When ordered In0.25Al0.75N in P3m1 is calculated with PET-OMAD-S (machine-learned potential), the volume per atom is 11.7 Å³ per atom.
When CaBeSbH in P3m1 is calculated with DD-r2SCANH, the theoretical Eg (direct) is 2.499 eV.
We ran optB88-vdW on Pb4Hg2Se4TeS in Cm (remark: doubtful: the gap is so narrow that the bands may be crossed or inverted) and found that its theoretical bandgap is 0.07 eV.
We ran LDA (VWN) on ordered Ta0.75Nb1.25Mo in I4/mmm and found that its theoretical bandgap is 0.00 eV.